Calculated properties

At the PBE level, Ti3Mo3Al2C4 (titanium molybdenum aluminum carbide) [P3m1] shows a density of states within about 0.4 eV of the Fermi level of 0.441 states/eV per atom.

At the PBE level, Ni9Ga3C (nickel gallium carbide) [P4/mmm] (+0.75% (001) biaxial strain) (remark: doubtful: the average over energy may be far from the value at the Fermi level itself, and can even change the other way) shows a density of states within about 0.4 eV of the Fermi level of 0.693 states/eV per atom.

According to PBEsol, alpha-Ti3C2Si (uniaxial [1-100] strain of -0.5%) has a density of states within about 0.4 eV of the Fermi level of 0.303 states/eV per atom, an energy relative to the unstrained cell of 0.342 meV/atom and a uniaxial stress, positive in tension of -1.752 GPa.

At the rVV10 level, WRe3O12 (tungsten rhenium oxide) [Pmm2] (uniaxially strained by +1.6% along [100], zero transverse strain) (remark: doubtful) shows a density of states within about 0.4 eV of the Fermi level of 0.347 states/eV per atom and an energy relative to the unstrained cell of 2.793 meV/atom.

According to PBEsol, VSiC2 [Pm] (on the lattice of HfSiC2) has a density of states within about 0.4 eV of the Fermi level of 0.332 states/eV per atom.

At the PBEsol level, Ba4Sb3 (barium antimonide) [I-43d] (with the lattice vectors of Ba4Bi3) (remark: doubtful) shows a density of states within about 0.4 eV of the Fermi level of 0.645 states/eV per atom.

According to r2SCAN, Ti2Nb3VN6 [Cm] has a density of states within about 0.4 eV of the Fermi level of 0.386 states/eV per atom, a spin polarisation near the Fermi level of -11.77 % and a largest spin moment on one atom of 1.584 μB.

According to r2SCAN, Pt5Ni3Ge2Si6 [Pm] has a density of states within about 0.4 eV of the Fermi level of 0.281 states/eV per atom.